Calculated properties

| Crystal | System | Theory | Remark | Result |
|---|---|---|---|---|
| gas-phase ligand exchange TaCp(CO)4 + Al(CH3)3 → Ta(CH3)(CO)4 + Al(CH3)2Cp | - | PBE0-D3(BJ)//ωB97X-D3(BJ) | not checked against measurements | molar reaction enthalpy ΔrH at T = 298 K 220.7 kJ mol⁻¹ |
| I-doped cubic ZnS (F-43m) with 1.56% of the S sites substituted (4.0×10²⁰ cm⁻³) | neutral dopants arranged periodically, fixed undoped r2SCAN cell, without spin-orbit interaction | TASK on r2SCAN geometries | not checked against measurements | energy shift of the top of the valence band on doping, with the cores of the host atoms lined up -0.013 eV; remaining spectral weight at the top of the valence band 98 %; fraction of the valence band edge state on iodine 0.7 %; doping-induced conduction band edge shift (aligned at the host cores) -0.056 eV; unfolded spectral weight of the conduction band minimum 96 %; I share of the CB edge 0.3 % |
| GaAs (F-43m) with Ca on 6.25% of the Ga sites (1.4×10²¹ cm⁻³) | periodic array of neutral dopants, at the undoped r2SCAN lattice, no spin-orbit coupling | r²SCAN | the same calculation in HSE06 missed its lab check | calculated Eg(doped) − Eg(undoped), taken between host-like band edges 0.060 eV |
| 4H-silicon carbide | platinum interstitial (Ptᵢ), 4H polytype, charge -1, spin 1/2, about C1 symmetry, nucleus: Si with 4 C at 1.79 to 1.90 Å, 2.75 Å from the atom with the most spin | HSE | - | spin density integrated over the atom's Voronoi cell 0.044 electrons; s-orbital spin population in the atom's PAW sphere 0.004 electrons; d-orbital spin population in the atom's PAW sphere 0.010 electrons |